DFT results

compound & case & method & remark & log10 of an upper bound on the summed rates of all one-step unimolecular decomposition channels in s⁻¹ at 100 °C & log10 of an upper bound on the summed rates of all one-step unimolecular decomposition channels in s⁻¹ at 200 °C & log10 of an upper bound on the summed rates of all one-step unimolecular decomposition channels in s⁻¹ at 300 °C & log10 of an upper bound on the summed rates of all one-step unimolecular decomposition channels in s⁻¹ at 400 °C & minimum possible temperature for the overall single-step unimolecular decomposition rate to reach 0.01 s⁻¹ [°C] \\
\hline
gaseous cyclo[C(CCH2)CHCHCHCH] & at 10 Pa with 100 Pa N2 as the bath gas & unimolecular rate theory on ωB97M(2)//PBE0-D3(BJ) & the same calculation in ωB97M-V missed its lab check on main-group rates; faster routes may be missing & -30.9 & -20.8 & -14.1 & -9.5 & 660 \\